Simulation summary

crystal & space group & theory & r2SCAN-calculated gap including spin-orbit effects [eV] \\
\hline
C12H18Br4 & Cc & r²SCAN with spin–orbit coupling & 4.42 \\
C$_5$H$_6$O$_7$U & #4 & r²SCAN with spin–orbit coupling & 2.41 \\
K$_2$HgGeSe$_4$ & #121 & r²SCAN with spin–orbit coupling & 1.68 \\
Li$_3$AsO$_4$·8H$_2$O & #1 & r²SCAN with spin–orbit coupling & 5.21 \\